r2SCAN run on low-density amorphous structure of InGaZnO4 at 5.24 grams per cubic centimetre, Zn atom (bonded to 3 O; to 4 O without the defect; 1.85 Å from the defect) at an O vacancy (charge 0; the missing O was bonded to 2 In and 2 Zn; nearest metals In at 1.7 Å, Zn at 1.9 Å, In at 2.1 Å, Zn at 2.1 Å and Ga at 3.4 Å) (remark: such values missed their lab check; a learned potential made the glass) finished: ⁶⁷Zn NMR quadrupolar coupling parameter C_Q = 25.4 MHz, electric field gradient asymmetry parameter = 0.64